{"formula": "Cs2SnBrI5", "sg": "#107", "case": "+2.4% (001) biaxial strain", "xc": "GGA-PBEsol", "energy relative to the unstrained cell [meV/atom]": 1.799, "mean in-plane stress, positive in tension [GPa]": 0.282}